DFT results

In3AsP2 (Cc), Se on P's site, site 4a at 0.38 0.42 0.13; r2SCAN+rVV10 with HSE06 band edges; (+/0) level relative to the valence band maximum 1.06 eV; (+/0) level's depth below the conduction band minimum 0.01 eV
Fe14CoAl (Cmmm), (001) face, outermost layer Fe2CoAl, subsurface 4 Fe and, on the other side, outermost layer 4 Fe, subsurface 4 Fe and 4 Fe; DFT (r2SCAN); average surface energy of the two slab faces 2.43 J m-2; mean tensile surface stress averaged over in-plane directions 1.7 N/m
ZrMn6Ge6 (P6/mmm), (10-11) face, outermost layer 2 Ge, subsurface 3 Mn; DFT (r2SCAN); surface relaxation Δz of the outer Ge atoms (relative to the slab center, outward positive) -0.02 Å
4H-silicon carbide, Cl dopant on a C site, site 2b at 1/3 2/3 0.44; r2SCAN with HSE06 band edges; number of unpaired electrons (q = +3) 0.00; number of unpaired electrons (q = +2) 1